delta-GaSe, ultrathin sheet, 2-layer by DFT (LDA) → hole mass (harmonic mean over directions) 2.243 m_e
ordered Mg₀.₈Cd₀.₂Se [R3m, no. 160] by DFT-PBE → hole mass (harmonic mean over directions) 0.477 m_e, shear modulus (Hill average) 15.99 GPa, Young's modulus (Hill average) 42.92 GPa, elastic constant C11 71.58 GPa, elastic constant C12 34.59 GPa